DFT results

1. orthorhombic La1 O9 Sb3 in Cmcm, tungsten at the antimony position (W_Sb), site 8f at 0 0.38 0.59: r2SCAN with HSE06 band edges (remark: further charges may be stable) ZPL energy for hole capture by the 0 charge state 3.11 eV, relaxation energy for hole capture in charge state 0 0.88 eV, average phonon energy ⟨ħω⟩ for hole trapping at a defect of charge 0 82 meV, HR factor S, lower limit (h⁺ capture, charge state 0) 10.8, classical energy barrier for hole capture by multiphonon emission at charge 0 1.41 eV, emission peak energy for radiative hole capture in charge state 0 2.23 eV
2. monoclinic Cl2 Hg2 O2 Sr1 in P2₁/c, hydrogen interstitial (Hᵢ): HSE06 (remark: further charges may be stable) transition level ε(+1/0) measured from the VBM 2.73 eV, donor ionization energy (+1/0) 0.36 eV
3. (101̄0) HP-bismuth trioxide surface, O-terminated, with O beneath, from the bulk band edges: r2SCAN valence band maximum below the vacuum level 5.62 eV
4. hexagonal La2O3 in P-3m1, N on O's site: HSE06 (remark: the host may rearrange around N_O(+2)) metastable transition level ε(+2/+1) measured from the VBM 2.08 eV, metastable transition level ε(+2/+1) measured down from the CBM 3.22 eV
5. monoclinic Li₂HPO₃·H₂O in P2₁/c, nitrogen at the oxygen position (N_O), site 4e at 0.26 0.14 0.25: r2SCAN+rVV10 with HSE06 band edges transition level ε(+1/-1) measured from the VBM 4.25 eV, transition level ε(+1/-1) measured down from the CBM 3.67 eV
6. NdBi2O4I in P4/mmm, self-trapped hole: r2SCAN (remark: no self-trapped carrier was found) self-trapping energy 0.00 eV
7. Zr2Sn in Pnma, (210) surface, ending in Sn over 2 Zr: r2SCAN outward relaxation of surface Sn atoms relative to the slab center 0.30 angstrom
8. triclinic Ag1 Ga1 S5 Zn3 in P1, fluorine at the sulfur position (F_S), site 1a at 0.1 0.13 0.4, in the growth that favours it most: r2SCAN with HSE06 band edges defect formation energy at the valence band maximum (q = +1) 0.06 eV, defect formation energy at the valence band maximum (q = 0) 2.28 eV, defect formation energy at the valence band maximum (q = -1) 3.96 eV
9. (010) monoclinic La1 O6 Pt1 Sr2 surface in P2₁/c, O-terminated, with O and Sr beneath: r2SCAN specific surface energy 1.14 J m⁻²
10. CuHg2AlS4 in I-4, Mg on Al's site: r2SCAN with HSE06 band edges number of unpaired electrons in the 0 charge state 1, number of unpaired electrons in the -1 charge state 0.00
11. (012) orthorhombic Cu3 Ni1 surface in Pmmm, Cu3 Ni1-terminated, with Cu3 Ni1 beneath: r2SCAN isotropic surface stress f (tensile positive) 2.1 N/m
12. weberite-type La3TaO7 in Cmcm, O vacancy, site 16h at 0.12 0.32 0.53: r2SCAN with HSE06 band edges (remark: further charges may be stable; By its imaginary polar vibration the perfect crystal would distort at 0 K, and these numbers are for the undistorted form) full width at half maximum of the emission band at room temperature for hole capture at charge +1 0.66 eV